DFT results

r2SCAN run on Pd5SbTe (P4/mmm) finished: bandwidth of hyperbolic dispersion = 0.00 eV, average interband ε₂ between 800 and 2500 nm = 25
r2SCAN run on Al2Co4La3 (C2/m) finished: T_C = 494 K, T_MF = 1150 K, T_CW = 1140 K, spin-wave bandwidth = 824 meV
r²SCAN+SOC run on cadmium phosphite (R-3) finished: valence-band spin splitting Δ_v = 0.00 meV, valence-band spin-splitting coefficient α = 0.00 eV Å, conduction-band spin splitting Δ_c = 0.00 meV, conduction band spin splitting parameter α_c = 0.00 eV Å
r2SCAN run on Al2Ru2YB (P4/mmm) finished: ε″ (interband, 0.5 eV) = 34, ε″ (interband, 0.75 eV) = 32, ε″ (interband, 1 eV) = 27, ε″ (interband, 1.25 eV) = 18, ε″ (interband, 1.5 eV) = 13, ε″ (interband, 2 eV) = 11
r2SCAN run on In4Pd2LaCa (Amm2) finished: stiffness matrix element C44 = 19.3 GPa, stiffness matrix element C55 = 34.3 GPa, stiffness matrix element C66 = 58.5 GPa
r2SCAN run on AlZn5La6 (Cmmm) finished: average interband ε₂ between 800 and 2500 nm = 31
r²SCAN+U run on SnV(PO4)2 (P21/m) finished: average electron effective mass = 0.66 m₀
r²SCAN+rVV10 run on Pu2Tl2TeSe6 (C2/m) finished: Bader partial charge averaged over Tl sites = 0.57 e, Bader partial charge averaged over Pu sites = 1.72 e, Bader partial charge averaged over Te sites = 0.94 e, Bader partial charge averaged over Se sites = -0.92 e